Computed values

Compound & Case & Method & Remark & Surface-normal component of the infrared intensity per cell [km/mol] \\
\hline
low-cristobalite SiO$_{2}$(101) (single-silanol coverage: 4.9 nm⁻²) & band of the Mo-Cl stretch of Cl bonded to Mo (mixed with the skeletal bend at Mo bonded to three Cl and two O; one mode per cell) at the reacting site before the step O-MoOCl3* + H2S → O-MoOCl2(SH)* + HCl (earlier: MoOCl4 binds at O-H and loses Cl as HCl), 1.6 nm² cell & r²SCAN+rVV10 & not checked against measurements; less sure, as it couples to atoms that were held & 0.7 \\